Computed values

crystal & space group & system & method & remark & surface energy [J/m²] \\
\hline
tetragonal AgIn2AsS2(001) slab & No. 119 & - & r2SCAN+rVV10 & may be polar & 1.10 \\
hexagonal AuZn3(0001) slab & No. 194 & - & r2SCAN & - & 0.81 \\
Ag2BeSiSe4 & I-4 & (121) surface & r2SCAN+rVV10 & - & 0.55 \\
EuMn2O5 & Pbam & (201) surface & r2SCAN & - & 1.05 \\
monoclinic Ge4SiSe6(31-1) slab & No. 9 & - & r2SCAN+rVV10 & perhaps lowered by a distortion & 0.32 \\
cubic ScO (scandium monoxide) & No. 225 & (311)-oriented surface & r2SCAN & - & 1.19 \\
CaPb16Zn3Ti4Nb8O48 & Cm & (010) surface & r2SCAN & - & 0.75 \\
rhombohedral Ca4RuO6(10-10) slab & No. 167 & - & r2SCAN & - & 1.24 \\
tetragonal Zr3Si(111) slab & No. 86 & - & PBEsol & - & 2.04 \\
C15 CaAl2 & Fd-3m & (111) surface & r2SCAN & - & 1.03 \\
orthorhombic La2ZnO4(110) slab & No. 62 & - & r2SCAN+rVV10 & - & 0.95 \\
orthorhombic indium monosulfide(130) slab & No. 58 & - & r2SCAN+rVV10 & - & 0.71 \\
monoclinic Li4Sr3Si2N6(10-1) slab & No. 12 & - & r2SCAN+rVV10 & - & 1.27 \\
tetragonal AgCuZnGeTe4(112) slab & No. 82 & - & r2SCAN & - & 0.36 \\
tetragonal Fe3CoAl4(312) slab & No. 139 & - & r2SCAN & - & 2.23 \\
triclinic ZnNi9O10(10-3) slab & No. 2 & - & r2SCAN+U & - & 1.10 \\
Zr3Ru4In & R-3m & (01-15) surface & r2SCAN & - & 2.31 \\
tetragonal Hg7Cd24AuTe32(100) slab & No. 111 & - & r2SCAN+rVV10 & - & 0.48 \\
Mg8Hg3RuS12 & P1 & (001) surface & r2SCAN & - & 0.48 \\
ZrFe4Al & F-43m & (331) surface & r2SCAN & - & 2.26 \\
orthorhombic MgNiAl4(210) slab & No. 51 & spin-unpolarized & r2SCAN & - & 1.19 \\
trigonal W(N3)6 (tungsten hexaazide) & No. 147 & (2-1-11)-oriented surface & r2SCAN+rVV10 & perhaps lowered by a distortion & 0.14 \\
tetragonal In2SnTe(210) slab & No. 129 & - & r2SCAN & perhaps lowered by a distortion & 0.22 \\
orthorhombic Y2InGaGe(120) slab & No. 26 & - & r2SCAN & - & 1.11 \\
trigonal BiTeI (bismuth telluride iodide) & No. 156 & (10-13)-oriented surface & r2SCAN+rVV10 & - & 0.32 \\
tetragonal Ba2Nd2Cu2Ti2O11(001) slab & No. 123 & - & r2SCAN & may be polar & 1.27 \\
monoclinic SrLaZnRuO6(100) slab & No. 7 & - & r2SCAN & may be polar & 1.27 \\
cubic Cr3RhN(310) slab & No. 221 & - & r2SCAN & - & 2.19 \\
orthorhombic ZnGaPbSb3(105) slab & No. 44 & - & r2SCAN+rVV10 & - & 0.56 \\
cubic Nb3V(331) slab & No. 225 & - & r2SCAN & - & 2.43 \\
orthorhombic Ga2SbTe3(010) slab & No. 71 & - & RPBE & - & 0.07 \\
FeCd11As24 & C222 & (001) surface & r2SCAN+rVV10 & - & 1.04 \\